DFT (LDA) predicts that B1 HfN has an electronic density of states near the Fermi level (within about 0.2 eV) of 0.286 states/eV per atom and an average electron speed at the Fermi level of 11.55 10⁵ m/s.